wurtzite GaN, Cd–Li defect pair (Cd_Ga–Liᵢ), charge +1, spin 1/2, about Cs symmetry, nucleus: N with 3 Ga at 1.94 to 1.95 Å and 1 Cd at 2.19 Å, with the most spin by PBEsol on HSE06 geometries => ¹⁴N isotropic hyperfine coupling constant 6.08 MHz, ¹⁴N anisotropic hyperfine constant b (A∥ = a + 2b) 9.36 MHz, ¹⁴N quadrupole coupling constant e²qQ/h 0.84 MHz, Voronoi spin population of the atom 0.197 electrons
surface reaction RuH(PF₃)₄_ads → Ru(PF₃)₄_ads + H_ads on single-crystal Ru(0001) by harmonic transition-state theory on optB88-vdW//rev-vdW-DF2 (remark: the same calculation in rev-vdW-DF2 missed its lab check on barriers) => log10 of the reverse rate coefficient in s⁻¹ per surface site at 300 °C, for unit coverages of the reacting species 9.1
TaN (P-62m), interstitial C, C takes a site of N and pushes that atom out, under 1 bar each of CH4 and H2, if no compound forms by r²SCAN (remark: not checked against measurements; the lowest interstitial has a host atom off its site, which may take a high barrier to reach; in the undisturbed crystal it would dissolve less, bind to vacancies much more strongly and perhaps move faster) => base-10 logarithm of the solid solubility of carbon at 100 °C in atoms per matrix atom -34.2, base-10 logarithm of the solid solubility of carbon at 400 °C in atoms per matrix atom -16.4, base-10 logarithm of the solid solubility of carbon at 800 °C in atoms per matrix atom -8.0
vitreous GeS₂, one CO molecule by PBE0-D3(BJ) on r2SCAN+rVV10 geometries (remark: not checked against measurements; a learned potential made the glass; in some cells the barrier is only a lower bound for its path, or one of the path's saddles is unconfirmed, so the barrier may be too low) => median of ETS − E_gas for permeation over 5 cells (TS: highest point of the easiest path through the glass, gas: free-gas reference state) 0.45 eV, median Ea for diffusion (highest transition state on the easiest route through the glass vs. the most stable site, n = 5 cells) 0.73 eV